Calculated properties

Formula  Symmetry  Method  Result
trigonal HfZrWN3  P3m1  RPBE  mean atomic volume 11 Å³/atom
tetragonal Ca2MnNiO6  P4/mmm  DFT (LDA)  net magnetization 0.2 μB per atom